Calculated properties

1. Al4SiGe3P4 (Cm), -1% biaxial strain in the (001) plane: r²SCAN volume per atom 21 A^3/atom